First-principles data

HSE predicts that the As_Se defect in ordered SrSe0.8Te0.2 (I4/m, #87) (1 out of 16) has a ΔE_sub of 3.1 eV.
HSE gives the Ti_Y defect in N2YZr (P4/mmm, #123) (1 out of 8) a ΔE_sub of 0.4 eV.
LDA predicts that Mn substituting for Ru in OsRuP4 (P2/m) (1 in 8) (remark: doubtful: it includes the strain energy of another functional's geometry) has a ΔE_sub of 0.8 eV.
r²SCAN predicts that Ga substituting for Al in SrInAlGe2 (P3m1) (1 in 9) has a ΔE_sub of 0.2 eV.
r²SCAN gives the Co_Ag defect in AgGaO4Zn2 (I-42m, #121) (1 out of 4) a ΔE_sub of -0.3 eV.
r²SCAN predicts that the P_Te defect (site 2 of 4) in Cd5Hg3Se2Te6 (Pmm2, #25) (1 out of 12) has a ΔE_sub of 1.5 eV.
r²SCAN+SOC predicts that Ge substituting for In in InGaAl2Sb4 (P-42m) (1 in 6) (remark: doubtful: it includes the strain energy of another functional's geometry) has a ΔE_sub of 0.6 eV.
GGA-PBEsol gives the Ge_Si defect in SiW (P4/nmm, #129) (1 out of 16) a ΔE_sub of 0.8 eV.
GGA-PBEsol gives Zr substituting for Ti in TiGaAl (I41/amd) (1 in 8) a ΔE_sub of -0.1 eV.
GGA-PBEsol predicts that the Sb_P defect in As4P3SY8 (R-3m, #166) (1 out of 6) has a ΔE_sub of 1.4 eV.
PET-OMat-S (machine-learned potential) predicts that the Zn_Pd defect in BPd6Y2 (Fm-3m, #225) (1 out of 24) has a ΔE_sub of 1.5 eV.
HSE predicts that the Sb_Sn defect (next to 3 Ge and 1 Si) in ordered Sn0.125Ge0.4375Si0.4375 (Pm, #6) (1 out of 4) has a ΔE_sub of 0.6 eV.
GGA-PBEsol gives the Pt_Cu defect (4-fold site) in Ba2Cu3MgSb4 (C222, #21) (1 out of 9) a ΔE_sub of -0.5 eV.
GGA-PBEsol gives the Si_Sn defect in CaF6Sn (Fm-3m, #225) (1 out of 4) a ΔE_sub of -3.3 eV.
r²SCAN gives the As_Se defect (site 3 of 4) in Cd2HgSe2Te (Cm, #8) (1 out of 12) a ΔE_sub of 1.8 eV.
r²SCAN gives Ge substituting for Sn in LaIr2SnSb (Cmme) (1 in 6) a ΔE_sub of -0.2 eV.